Simulation summary

PBE run on ordered Sn0.25Si0.25Ge0.5 (Pmm2, no. 25), neutral interstitial H atom, 32-atom cell finished: computed gap between filled and empty levels = 0.000 eV
PBE run on MoSi3C4 (P3m1), (11-20) surface, 7.8 Å film finished: surface energy = 2.3 J/m²
PBEsol run on In3AsP2 (P4mm) finished: density of states within about 0.4 eV of the Fermi level = 0.385 states/eV per atom
vdW-DF2 run on rutile (titanium dioxide) (remark: doubtful) finished: mean electron effective mass = 0.90 electron masses [expt.: TiO2 (anatase, I41/amd): electron mass 1 m_e (approximate)]
r2SCAN run on SnGeBi3SbSe8, sheet (remark: doubtful: it includes the strain energy of another functional's geometry) finished: formation energy = -0.3 eV per atom
r2SCAN run on ferrite (iron), (001) slab, 8.5 Å film finished: net magnetic moment = 2.9 μB per atom
r2SCAN run on CuZnO2 (P3m1, no. 156), neutral O vacancy (site 1 of 6), 48-atom cell finished: mean outward shift of the defect site's first shell of neighbours = 0.384 Å, largest shift of a host atom = 0.454 Å
PBE run on (11-20) SnSi5 surface (P3m1, no. 156), 8.0 Å film, hydrogen-capped finished: electron affinity = 3.5 eV
r2SCAN run on YRu2Si2 (I4/mmm, no. 139), neutral Si vacancy, 25-atom cell finished: mean outward shift of the defect site's first shell of neighbours = -0.075 Å, largest shift of a host atom = 0.091 Å
PBEsol run on (10-10) CrTaC2 surface (R-3m, no. 166), 3.6 Å film finished: work function = 4.3 eV
LDA run on molybdenum ditelluride (P21/m, no. 11) finished: density of states within about 0.4 eV of the Fermi level = 0.378 states/eV per atom
PBEsol run on NiFe (C2), (100) surface, 4.0 Å film finished: work function = 5.0 eV
PET-OMat-S (machine-learned potential) run on antimony arsenide (R3m, no. 160) finished: highest zone-centre vibration of the computed cell = 205.5 cm⁻¹
r2SCAN run on (10-10) NaLaTe2 surface (R-3m, no. 166), 5.3 Å film finished: ionization potential = 4.7 eV
r²SCAN+D3(BJ) run on Sn3ZnO4 (Pmm2, no. 25) finished: volume = 17 Å³ per atom
MACE-MPA-0 (machine-learned potential) run on CuPt-ordered GaAs0.5Sb0.5, Al at the Ga position (next to 3 As and 1 Sb), 1 in 14 finished: substitution energy = -0.2 eV
PBEsol run on ZrTi2N3 (P-3m1, no. 164), neutral Ti vacancy, 24-atom cell finished: density of states within about 0.4 eV of the Fermi level = 0.337 states/eV per atom
r2SCAN run on (11-20) InGaAlAs3 surface (P3m1, no. 156), 8.3 Å film finished: mean distance to the nearest neighbour = 2.466 Å, distance between the film's outermost nuclei = 7.077 Å, shortest distance between two atoms = 2.418 Å
PET-OMAD-S (machine-learned potential) run on ordered Si0.5Ge0.25Sn0.25 (P-4m2, no. 115), neutral Si vacancy, under +2% of biaxial strain in the (001) plane, 32-atom cell, from the pure elements finished: formation energy = 1.8 eV
PBE run on (001) WAl12 surface (Im-3, no. 204), 3.8 Å film finished: work function = 4.2 eV
PBE run on MoNiSi, slab model of the (110) surface, about 10 Å thick (on the ordered crystal's own axes), with V for the outermost Mo finished: mean distance to the nearest neighbour = 2.369 Å, height between the outermost atoms = 7.893 Å, distance from a replaced site to the nearest atom of the rest of the film = 2.409 Å
PET-MAD-S 1.6 (machine-learned potential) run on Hf2Au (I4/mmm, no. 139), Ti at the Hf position, under -0.75% of biaxial strain in the (001) plane, 1 in 18 finished: substitution energy = 0.2 eV
PBE run on (11-20) CuGaSSe surface (P3m1, no. 156), 7.9 Å film finished: ionization potential = 5.0 eV
HSEsol run on TiTaO4 (P21/c, no. 14) finished: largest spin moment on one atom = 0.666 μB